Simulation summary

DFT-LDA run on Sc2SeTe2 (space group R-3m, #166) (remark: without LO-TO splitting) finished: highest Γ-point phonon frequency = 250 cm⁻¹